Computed values

Crystal, Space group, Case, Method, Remark, Result, lab value
YTeF, P4/nmm, -, DFT-PBE, -, cell volume per atom 20.8 A^3/atom, -
magnesium zinc oxide Mg2ZnO3, "Immm, orthorhombic", "As_{O} (site 1 of 2), 16.7% As substitution", DFT-PBE, "doubtful: the moment doesn't fit the electron count, so bands are partly filled on this k-mesh", net magnetic moment of the simulation cell (spin only) 0.786 μ_B; largest single-site spin moment (m_max) 0.253 μ_B, -
rock-salt InP, Fm-3m, "(001) surface, 10.9 Å film", LDA (VWN), doubtful: it includes the strain energy of another functional's geometry, surface energy per unit area 0.52 J m⁻², "InP (F-43m): surface energy 0.86 J/m² ((110) face, fracture surface energy)"
ordered CdS0.5Se0.5, "Cm, monoclinic", -, DFT-PBE, -, ΔE_f -0.62 eV atom⁻¹, -
lutetium fluoride LuF3, "P-3m1, trigonal", "(11-20) face, film thickness 5.8 Å", WC, -, VBM depth below vacuum 7.76 eV, -
rubidium sulfide Rb2S, "Pnma, orthorhombic", "(010) face, film thickness 5.0 Å", PET-OMat-S (machine-learned potential), -, surface energy per unit area 0.13 J m⁻², -
tin fluoride SnF4, "I4/mmm, tetragonal", "O_{F} (1-fold site), 5% O doping, +0.8% biaxial strain in the (001) plane", rev-vdW-DF2, -, calculated largest energy gap near the Fermi level 1.494 eV; calculated HOMO-LUMO energy gap ΔE_HL 0.000 eV, -
palladium ruthenium platinum silicide Pd3RuPt2Si3, "Amm2, orthorhombic", -, MACE-MPA-0 (machine-learned potential), -, cell volume per atom 14.4 A^3/atom, -
Sc2Ge2S5, "P-3m1, trigonal", -, HSEsol, -, calculated largest energy gap near the Fermi level 1.331 eV; calculated HOMO-LUMO energy gap ΔE_HL 1.331 eV, -
cobalt nickel boride CoNiB2, "Amm2, orthorhombic", "C_{i}^{0}, 24-atom supercell, referenced to the pure elements", DFT-PBEsol, -, defect formation enthalpy ΔH_f 4.27 eV, -
intermetallic NiAl2, "Immm, orthorhombic", -, MACE-MPA-0 (machine-learned potential), -, ΔE_f -0.38 eV atom⁻¹, -
BaMn2P2, I4/mmm, "(101) surface, 7.2 Å film", vdW-DF-C09, -, workfunction 3.67 eV, -
NbSiAs(100) surface, "P4/nmm, tetragonal", film thickness 8.7 Å, DFT-PBEsol, -, average nearest-neighbour interatomic distance 2.563 angstrom; distance between the top and bottom atomic planes of the slab 6.979 angstrom; shortest nearest-neighbor distance 2.439 angstrom, -
CsCNS, Pnma, "(100) surface, 7.9 Å film", rev-vdW-DF2, -, EA 1.58 eV, -
B1 LiCl(001) surface, -, film thickness 15.4 Å, DFT-HSE06, -, calculated smallest valence-to-conduction band gap at the same k-point 7.100 eV, "bulk LiCl (rock salt, Fm-3m): band gap 9.4 eV (mostly low-temperature values)"
ordered BiSbTe2.5Se0.5, "P1, triclinic", "Vac_{Te}^{0} (site 3 of 5), 30-atom supercell", DFT-PBEsol, -, calculated largest energy gap near the Fermi level 0.370 eV; calculated HOMO-LUMO energy gap ΔE_HL 0.370 eV, -
niobium tungsten oxide NbWO4, "I-4m2, tetragonal", -, PET-OMAD-S (machine-learned potential), -, bulk modulus K 210 GPa, -
platinum palladium telluride PtPdTe4, "C2/m, monoclinic", "(010) face, film thickness 8.1 Å", PET-MAD-S 1.6 (machine-learned potential), -, surface energy per unit area 0.72 J m⁻², -
intermetallic Ta2NbWMo2(010) surface, "Cmm2, orthorhombic", film thickness 9.2 Å, r²SCAN+D3(BJ), -, calculated band gap 0.00 eV, -
ordered Ge1.5Sn0.5SiN4, "Pm, monoclinic", -, PBEsol+D3, -, cell volume per atom 12.2 A^3/atom, -
rock-salt BaS, -, -, DFT-HSE06, -, calculated smallest valence-to-conduction band gap at the same k-point 3.167 eV, "smallest direct gap 3.94 eV (NaCl type, single crystal, 2 K, direct gap at X point)"
Ta2O5, Cmmm, -, MACE-MPA-0 (machine-learned potential), -, ΔE_f -3.04 eV atom⁻¹, "Ta2O5 (β, orthorhombic): formation enthalpy -2047.3 kJ/mol"
cesium tin chloride Cs2SnCl6, "Fm-3m, cubic", "H_{i}^{0}, 36-atom supercell", DFT (LDA), -, calculated largest energy gap near the Fermi level 1.813 eV; calculated HOMO-LUMO energy gap ΔE_HL 0.000 eV, "undoped Cs2SnCl6 (vacancy-ordered double perovskite, Fm-3m): band gap 3.9 eV"
2H delafossite CuInO2(11-20) surface, -, film thickness 5.0 Å, PET-MAD-S 1.6 (machine-learned potential), -, surface energy per unit area 1.11 J m⁻², -
BaSnHfZrO6, Fmm2, -, MACE-MPA-0+D3(BJ) (machine-learned potential), -, bulk modulus K 146 GPa, -
lithium zinc nitride LiZnN, "F-43m, cubic", "Hg_{Li}, 1 in every 16 substituted", DFT-PBE, -, ΔE_sub 5.22 eV, -
hafnium titanium nitride HfTi5N6, "C2/m, monoclinic", -, DFT-PBEsol, -, shortest nearest-neighbor distance 2.061 angstrom, -
ordered In0.5Ga0.5S0.75Se0.25, "P3m1, trigonal", -, DFT-HSE06, -, calculated largest energy gap near the Fermi level 1.707 eV; calculated HOMO-LUMO energy gap ΔE_HL 1.707 eV, -
aluminum indium oxide AlInO3, "R32, rhombohedral", -, DFT-PBEsol, -, cell volume per atom 10.6 A^3/atom, -
ordered Al0.25In0.75Sb0.5As0.5, "Cmm2, orthorhombic", -, rSCAN, doubtful: it includes the strain energy of another functional's geometry, mixing energy relative to AlIn3As4 and AlIn3Sb4 in the P-43m structure 27.65 meV per atom, -
ordered Sn0.5Ge0.5S2, "P3m1, trigonal", -, r²SCAN+rVV10, -, calculated largest energy gap near the Fermi level 0.744 eV; calculated HOMO-LUMO energy gap ΔE_HL 0.744 eV, -
Na3BSe3, "C2/c, monoclinic", -, DFT-PBEsol, -, electron effective mass 1.34 mₑ, -